Compound	Space group	Method	Result
Hf4MnCu	P4/mmm	DFT-r2SCAN	Im ε$_{inter}$ at ħω = 0.5 eV 75; Im ε$_{inter}$ at ħω = 0.75 eV 52; Im ε$_{inter}$ at ħω = 1 eV 40; Im ε$_{inter}$ at ħω = 1.25 eV 31; Im ε$_{inter}$ at ħω = 1.5 eV 25; Im ε$_{inter}$ at ħω = 2 eV 19
ZnRu$_5$Hf$_2$B$_2$	P4/mbm	DFT-r2SCAN	Im ε$_{inter}$ at ħω = 0.5 eV 59; Im ε$_{inter}$ at ħω = 0.75 eV 33; Im ε$_{inter}$ at ħω = 1 eV 30; Im ε$_{inter}$ at ħω = 1.25 eV 27; Im ε$_{inter}$ at ħω = 1.5 eV 21; Im ε$_{inter}$ at ħω = 2 eV 16
AgPd$_5$Sc$_6$	Immm	DFT-r2SCAN	Im ε$_{inter}$ at ħω = 0.5 eV 14; Im ε$_{inter}$ at ħω = 0.75 eV 7.5; Im ε$_{inter}$ at ħω = 1 eV 13; Im ε$_{inter}$ at ħω = 1.25 eV 10; Im ε$_{inter}$ at ħω = 1.5 eV 6.9; Im ε$_{inter}$ at ħω = 2 eV 5.0
AlZn$_2$Au$_2$MgSc$_2$	P$\bar{4}$m2	DFT-r2SCAN	Im ε$_{inter}$ at ħω = 0.5 eV 17; Im ε$_{inter}$ at ħω = 0.75 eV 32; Im ε$_{inter}$ at ħω = 1 eV 40; Im ε$_{inter}$ at ħω = 1.25 eV 35; Im ε$_{inter}$ at ħω = 1.5 eV 27; Im ε$_{inter}$ at ħω = 2 eV 13
PtTe$_2$I	C2/m	r2SCAN+rVV10	Im ε$_{inter}$ at ħω = 3 eV 11; Im ε$_{inter}$ at ħω = 5 eV 4.8
Sn$_2$Cu$_5$Sc	P4/mmm	DFT-r2SCAN	Im ε$_{inter}$ at ħω = 3 eV 13; Im ε$_{inter}$ at ħω = 5 eV 7.3
CaLaPdAg	F-43m	DFT-r2SCAN	Im ε$_{inter}$ at ħω = 0.5 eV 75; Im ε$_{inter}$ at ħω = 0.75 eV 34; Im ε$_{inter}$ at ħω = 1 eV 12; Im ε$_{inter}$ at ħω = 1.25 eV 6.5; Im ε$_{inter}$ at ħω = 1.5 eV 9.0; Im ε$_{inter}$ at ħω = 2 eV 14
Sn$_4$Cu$_4$La$_3$	Immm	DFT-r2SCAN	Im ε$_{inter}$ at ħω = 0.5 eV 26; Im ε$_{inter}$ at ħω = 0.75 eV 14; Im ε$_{inter}$ at ħω = 1 eV 16; Im ε$_{inter}$ at ħω = 1.25 eV 27; Im ε$_{inter}$ at ħω = 1.5 eV 21; Im ε$_{inter}$ at ħω = 2 eV 20